{"formula": "HfBr4 (hafnium tetrabromide)", "sg": "P2/c, #13", "xc": "HSE06", "theoretical electronic band gap [eV]": 4.15}
{"formula": "C12H14N8S2", "sg": "C2/c", "xc": "HSE06", "theoretical electronic band gap [eV]": 4.74}
{"formula": "Ba3OS2", "sg": "P-3m1, #164", "xc": "HSE06", "theoretical electronic band gap [eV]": 3.06}
{"formula": "LaCoN3", "sg": "C2/m, #12", "xc": "r2SCAN", "theoretical electronic band gap [eV]": 0.68}
{"formula": "Cs3Bi2UTe6", "sg": "C2/m, #12", "xc": "HSE06", "theoretical electronic band gap [eV]": 1.47}
{"formula": "Bi6O8S", "sg": "R-3, #148", "xc": "HSE06", "theoretical electronic band gap [eV]": 2.90}
{"formula": "RbSn2(AsO4)3", "sg": "R-3c, #167", "xc": "HSE06", "theoretical electronic band gap [eV]": 4.22}
{"formula": "Ge3SiO8", "sg": "P3221", "xc": "HSE06", "theoretical electronic band gap [eV]": 5.85}
{"formula": "Ta4Ni3S16", "sg": "C2/m", "xc": "HSE06", "theoretical electronic band gap [eV]": 0.00}
{"formula": "Sr2Ir4SnSb3", "sg": "P-4m2, #115", "xc": "r2SCAN", "theoretical electronic band gap [eV]": 0.00}
{"formula": "V3Mn2", "sg": "P4/mmm, #123", "xc": "r2SCAN", "theoretical electronic band gap [eV]": 0.00}
{"formula": "CH3O3PSn (tin(II) methylphosphonate)", "sg": "P21/c, #14", "xc": "HSE06", "theoretical electronic band gap [eV]": 4.90}
{"formula": "Ag2HgI3Br", "sg": "Cm", "xc": "HSE06", "theoretical electronic band gap [eV]": 2.09}
{"formula": "Ir2ZnSn2", "sg": "P-3m1, #164", "xc": "HSE06", "theoretical electronic band gap [eV]": 0.00}
{"formula": "Ba3Pb2ThO9", "sg": "P-3m1, #164", "xc": "HSE06", "theoretical electronic band gap [eV]": 1.95}
{"formula": "LaAg3(CN)6·3H2O", "sg": "P63/mcm, #193", "xc": "HSE06", "theoretical electronic band gap [eV]": 3.24}